r²SCAN+rVV10 gives an F atom (bonded to C, and to Hf of the surface) of intact adsorbed hexafluoroacetylacetone (enol) on hydroxylated monoclinic HfO2(001), with 7.6 bridging OH per nm² (coverage 0.95 per nm²) (remark: at best metastable, as a reacted form is lower) a F–C bond length of 1.38 Å, a F–Hf bond length to the surface of 2.47 Å and a vertical distance above the highest heavy atom of the adsorbate-free surface of 1.1 Å.